Calculated properties

compound	symmetry	system	method	remark	result
SrPdSi	P2₁3, #198	hole-type charge carriers	r²SCAN+SOC	The undoped crystal's own electrons and holes change the coefficient by 10 μV/K or more up to 10²¹ per cm³ at 300 K, up to 10²¹ at 600 K and up to 10²¹ at 900 K, and the second set's often at heavier doping and lower temperature too. Those values hang on the overlap, and on giving electrons and holes the same relaxation time. HSE06 gives these bands no gap	Seebeck coefficient at 900 K (doping 1e+18 per cm³) 28 μV/K; Seebeck coefficient at 900 K (doping 1e+19 per cm³) 28 μV/K; Seebeck coefficient at 900 K (doping 1e+20 per cm³) 28 μV/K; Seebeck coefficient at 900 K (doping 1e+21 per cm³) 29 μV/K
Ba₂SiS₄ (barium thiosilicate)	P2₁/m, #11	n-type conduction	r²SCAN+SOC	-	Seebeck coefficient at 900 K (doping 1e+18 per cm³) -715 μV/K; Seebeck coefficient at 900 K (doping 1e+19 per cm³) -516 μV/K; Seebeck coefficient at 900 K (doping 1e+20 per cm³) -320 μV/K; Seebeck coefficient at 900 K (doping 1e+21 per cm³) -135 μV/K
pekovite (SrSi₂B₂O₈)	-	n-type conduction	HSE06+SOC	-	Seebeck coefficient at 900 K (doping 1e+18 per cm³) -553 μV/K; Seebeck coefficient at 900 K (doping 1e+19 per cm³) -356 μV/K; Seebeck coefficient at 900 K (doping 1e+20 per cm³) -171 μV/K
SbO₂F	Cc, #9	n-type conduction	HSE06+SOC	-	Seebeck coefficient at 900 K (doping 1e+18 per cm³) -539 μV/K; Seebeck coefficient at 900 K (doping 1e+19 per cm³) -343 μV/K; Seebeck coefficient at 900 K (doping 1e+20 per cm³) -161 μV/K
ordered InAs₀.₂₅P₀.₇₅	Amm2, #38	n-type conduction	HSE06+SOC	-	Seebeck coefficient at 900 K (doping 1e+18 per cm³) -315 μV/K; Seebeck coefficient at 900 K (doping 1e+19 per cm³) -144 μV/K
K₃Rh(C₂O₄)₂Cl₂·4H₂O	C2/m, #12	hole-type charge carriers	HSE06+SOC	The holes are so heavy that they may hop rather than move in bands, which the calculation assumes	Seebeck coefficient at 900 K (doping 1e+18 per cm³) 809 μV/K; Seebeck coefficient at 900 K (doping 1e+19 per cm³) 610 μV/K; Seebeck coefficient at 900 K (doping 1e+20 per cm³) 412 μV/K; Seebeck coefficient at 900 K (doping 1e+21 per cm³) 216 μV/K
BaCaZr₂O₆	Imm2, #44	n-type conduction	HSE06+SOC	-	Seebeck coefficient at 900 K (doping 1e+18 per cm³) -732 μV/K; Seebeck coefficient at 900 K (doping 1e+19 per cm³) -534 μV/K; Seebeck coefficient at 900 K (doping 1e+20 per cm³) -341 μV/K; Seebeck coefficient at 900 K (doping 1e+21 per cm³) -172 μV/K
elpasolite Cs₂NaYBr₆	Fm3̄m, #225	hole-type charge carriers	r²SCAN+SOC	-	Seebeck coefficient at 900 K (doping 1e+18 per cm³) 789 μV/K; Seebeck coefficient at 900 K (doping 1e+19 per cm³) 590 μV/K; Seebeck coefficient at 900 K (doping 1e+20 per cm³) 392 μV/K; Seebeck coefficient at 900 K (doping 1e+21 per cm³) 197 μV/K
Ag₂HgSiSe₂S₂	C2, #5	n-type conduction	r²SCAN+SOC	The undoped crystal's own electrons and holes change the coefficient by 10 μV/K or more up to 10¹⁸ per cm³ at 900 K, and the second set's often at heavier doping and lower temperature too. Those values hang on the gap, and on giving electrons and holes the same relaxation time. r2SCAN usually makes a gap too narrow. HSE06 gives these bands a gap of 1.25 eV	Seebeck coefficient at 900 K (doping 1e+18 per cm³) -310 μV/K; Seebeck coefficient at 900 K (doping 1e+19 per cm³) -239 μV/K; Seebeck coefficient at 900 K (doping 1e+20 per cm³) -116 μV/K
Al2CTe	I-42d	holes	HSE06+SOC	-	Seebeck coefficient at 900 K (doping 1e+18 per cm³) 751 μV/K; Seebeck coefficient at 900 K (doping 1e+19 per cm³) 557 μV/K; Seebeck coefficient at 900 K (doping 1e+20 per cm³) 360 μV/K; Seebeck coefficient at 900 K (doping 1e+21 per cm³) 174 μV/K
CuInTiS₄	Imma, #74	hole-type charge carriers	r²SCAN+SOC	The undoped crystal's own electrons and holes change the coefficient by 10 μV/K or more up to 10¹⁹ per cm³ at 300 K, up to 10²⁰ at 600 K and up to 10²¹ at 900 K, and the second set's often at heavier doping and lower temperature too. Those values hang on the gap, and on giving electrons and holes the same relaxation time. r2SCAN can close a real gap. HSE06 gives these bands a gap of 0.58 eV	Seebeck coefficient at 900 K (doping 1e+18 per cm³) 15 μV/K; Seebeck coefficient at 900 K (doping 1e+19 per cm³) 22 μV/K; Seebeck coefficient at 900 K (doping 1e+20 per cm³) 87 μV/K; Seebeck coefficient at 900 K (doping 1e+21 per cm³) 148 μV/K
PbTi₂O₆	C2/m, #12	n-type conduction	r²SCAN+SOC	-	Seebeck coefficient at 900 K (doping 1e+18 per cm³) -639 μV/K; Seebeck coefficient at 900 K (doping 1e+19 per cm³) -443 μV/K; Seebeck coefficient at 900 K (doping 1e+20 per cm³) -255 μV/K; Seebeck coefficient at 900 K (doping 1e+21 per cm³) -102 μV/K
B1 strontium sulfide	-	n-type conduction	r²SCAN+SOC	-	Seebeck coefficient at 900 K (doping 1e+18 per cm³) -640 μV/K; Seebeck coefficient at 900 K (doping 1e+19 per cm³) -442 μV/K; Seebeck coefficient at 900 K (doping 1e+20 per cm³) -249 μV/K; Seebeck coefficient at 900 K (doping 1e+21 per cm³) -90 μV/K
CdSe	R3m	holes	r²SCAN+SOC	The undoped crystal's own electrons and holes change the coefficient by 10 μV/K or more up to 10¹⁸ per cm³ at 900 K, and the second set's often at heavier doping and lower temperature too. Those values hang on the gap, and on giving electrons and holes the same relaxation time. r2SCAN usually makes a gap too narrow. HSE06 gives these bands a gap of 1.44 eV	Seebeck coefficient at 900 K (doping 1e+18 per cm³) 642 μV/K; Seebeck coefficient at 900 K (doping 1e+19 per cm³) 472 μV/K; Seebeck coefficient at 900 K (doping 1e+20 per cm³) 279 μV/K; Seebeck coefficient at 900 K (doping 1e+21 per cm³) 122 μV/K
BiWSbO₆	C2, #5	n-type conduction	HSE06+SOC	-	Seebeck coefficient at 900 K (doping 1e+18 per cm³) -645 μV/K; Seebeck coefficient at 900 K (doping 1e+19 per cm³) -447 μV/K; Seebeck coefficient at 900 K (doping 1e+20 per cm³) -252 μV/K; Seebeck coefficient at 900 K (doping 1e+21 per cm³) -89 μV/K
TeSe2	C2	electrons	HSE06+SOC	-	Seebeck coefficient at 900 K (doping 1e+18 per cm³) -561 μV/K; Seebeck coefficient at 900 K (doping 1e+19 per cm³) -384 μV/K; Seebeck coefficient at 900 K (doping 1e+20 per cm³) -226 μV/K; Seebeck coefficient at 900 K (doping 1e+21 per cm³) -132 μV/K
BaAs₂F₈	C2/m, #12	hole-type charge carriers	r²SCAN+SOC	-	Seebeck coefficient at 900 K (doping 1e+18 per cm³) 826 μV/K; Seebeck coefficient at 900 K (doping 1e+19 per cm³) 628 μV/K; Seebeck coefficient at 900 K (doping 1e+20 per cm³) 429 μV/K; Seebeck coefficient at 900 K (doping 1e+21 per cm³) 233 μV/K
Ba₂MgSbAs	Cmc2₁, #36	hole-type charge carriers	HSE06+SOC	-	Seebeck coefficient at 900 K (doping 1e+18 per cm³) 624 μV/K; Seebeck coefficient at 900 K (doping 1e+19 per cm³) 428 μV/K; Seebeck coefficient at 900 K (doping 1e+20 per cm³) 239 μV/K; Seebeck coefficient at 900 K (doping 1e+21 per cm³) 86 μV/K
scheelite lutetium niobate	I4₁/a, #88	n-type conduction	r²SCAN+SOC	-	Seebeck coefficient at 900 K (doping 1e+18 per cm³) -845 μV/K; Seebeck coefficient at 900 K (doping 1e+19 per cm³) -646 μV/K; Seebeck coefficient at 900 K (doping 1e+20 per cm³) -448 μV/K; Seebeck coefficient at 900 K (doping 1e+21 per cm³) -249 μV/K
SrV₂O₂F₈	C2/m, #12	hole-type charge carriers	HSE06+SOC	The holes are so heavy that they may hop rather than move in bands, which the calculation assumes	Seebeck coefficient at 900 K (doping 1e+18 per cm³) 875 μV/K; Seebeck coefficient at 900 K (doping 1e+19 per cm³) 677 μV/K; Seebeck coefficient at 900 K (doping 1e+20 per cm³) 478 μV/K; Seebeck coefficient at 900 K (doping 1e+21 per cm³) 278 μV/K
Cs₂TlBiF₆	Fm3̄m, #225	hole-type charge carriers	HSE06+SOC	-	Seebeck coefficient at 900 K (doping 1e+18 per cm³) 515 μV/K; Seebeck coefficient at 900 K (doping 1e+19 per cm³) 319 μV/K; Seebeck coefficient at 900 K (doping 1e+20 per cm³) 143 μV/K
chalcopyrite-type LiPN₂	-	n-type conduction	r²SCAN+SOC	-	Seebeck coefficient at 900 K (doping 1e+18 per cm³) -533 μV/K; Seebeck coefficient at 900 K (doping 1e+19 per cm³) -336 μV/K; Seebeck coefficient at 900 K (doping 1e+20 per cm³) -154 μV/K
TaO2	I41/a	electrons	HSE06+SOC	-	Seebeck coefficient at 900 K (doping 1e+18 per cm³) -615 μV/K; Seebeck coefficient at 900 K (doping 1e+19 per cm³) -487 μV/K; Seebeck coefficient at 900 K (doping 1e+20 per cm³) -296 μV/K; Seebeck coefficient at 900 K (doping 1e+21 per cm³) -133 μV/K
ordered ZnTe₀.₅S₀.₅	Cm, #8	hole-type charge carriers	r²SCAN+SOC	-	Seebeck coefficient at 900 K (doping 1e+18 per cm³) 645 μV/K; Seebeck coefficient at 900 K (doping 1e+19 per cm³) 447 μV/K; Seebeck coefficient at 900 K (doping 1e+20 per cm³) 253 μV/K; Seebeck coefficient at 900 K (doping 1e+21 per cm³) 75 μV/K